Calculations on gold(I) sulfide (Au2S) in Pn-3m, No. 224 (under 1.5 GPa) with GGA-PBEsol (remark: without LO-TO splitting) yield a maximum zone-center phonon frequency (no LO-TO splitting) of 419 cm-1.
Calculations on intermetallic AuAgIn6 in R-3m, No. 166 with PET-OMAD-S (machine-learned potential) (remark: without LO-TO splitting) yield a maximum zone-center phonon frequency (no LO-TO splitting) of 115 cm-1.